{"formula": "In0.5Ga0.5P/In0.125Al0.8125Ga0.0625P (substrate: GaAs(001))", "xc": "HSE06 + SOC", "electron barrier from the first layer into the second [eV]": -0.318, "hole barrier from the first layer into the second [eV]": 0.324, "calculated first layer's gap [eV]": 1.94, "calculated second layer's gap [eV]": 1.95}
{"formula": "Al0.625Ga0.375As/GaP0.6875Sb0.3125 (substrate: AlAs(110))", "xc": "HSE06 + SOC", "electron barrier from the first layer into the second [eV]": 0.0203, "hole barrier from the first layer into the second [eV]": -0.530, "calculated first layer's gap [eV]": 1.97, "calculated second layer's gap [eV]": 1.46}
{"formula": "InAs0.1875P0.6875Sb0.125/In0.5Ga0.5Sb on GaSb(001)", "xc": "HSE06 + SOC", "electron barrier from the first layer into the second [eV]": 0.485, "hole barrier from the first layer into the second [eV]": -0.756, "calculated first layer's gap [eV]": 0.600, "calculated second layer's gap [eV]": 0.328}
{"formula": "β-In0.5Ga1.5O3/β-Al0.5In0.5GaO3 (substrate: β-In0.25Ga1.75O3(−201))", "xc": "a dielectric-dependent hybrid + SOC", "electron barrier from the first layer into the second [eV]": 0.262, "calculated first layer's gap [eV]": 4.54, "calculated second layer's gap [eV]": 4.73}
{"formula": "Ge/ZnS0.125Se0.625Te0.25 on Ge(110)", "xc": "HSE06 + SOC", "remark": "this method failed a lab check: barrier for electrons", "electron barrier from the first layer into the second [eV]": 0.100}
{"formula": "Hg0.625Mg0.375Te/CdTe (substrate: CdTe(001))", "xc": "HSE06 + SOC", "electron barrier from the first layer into the second [eV]": 0.398, "hole barrier from the first layer into the second [eV]": 0.101, "calculated first layer's gap [eV]": 0.767, "calculated second layer's gap [eV]": 1.27}
{"formula": "Ge/Al0.6875Ga0.3125As (substrate: Ge(110))", "xc": "HSE06 + SOC", "remark": "this method failed a lab check: barrier for electrons", "electron barrier from the first layer into the second [eV]": 0.189}
{"formula": "In0.8125Ga0.1875As0.9375Sb0.0625/In0.6875Al0.25Ga0.0625As (substrate: InP(001))", "xc": "HSE06 + SOC", "electron barrier from the first layer into the second [eV]": 0.306, "hole barrier from the first layer into the second [eV]": 0.262, "calculated first layer's gap [eV]": 0.343, "calculated second layer's gap [eV]": 0.911}
{"formula": "AlP/In0.5625Ga0.4375P (substrate: GaAs(001))", "xc": "HSE06 + SOC", "electron barrier from the first layer into the second [eV]": 0.402, "hole barrier from the first layer into the second [eV]": -0.454, "calculated first layer's gap [eV]": 1.89, "calculated second layer's gap [eV]": 1.84}
{"formula": "AlAs0.625P0.375/In0.0625Al0.9375As (substrate: GaAs(110))", "xc": "HSE06 + SOC", "electron barrier from the first layer into the second [eV]": 0.130, "hole barrier from the first layer into the second [eV]": -0.219, "calculated first layer's gap [eV]": 1.99, "calculated second layer's gap [eV]": 1.90}
{"formula": "Si0.125Ge0.875/ZnSe on Ge(110)", "xc": "HSE06 + SOC", "remark": "this method failed a lab check: barrier for electrons", "electron barrier from the first layer into the second [eV]": 0.0616}
{"formula": "In0.375Ga0.625As/InP (substrate: InP(001))", "xc": "HSE06 + SOC", "electron barrier from the first layer into the second [eV]": 0.299, "hole barrier from the first layer into the second [eV]": 0.484, "calculated first layer's gap [eV]": 0.602, "calculated second layer's gap [eV]": 1.38}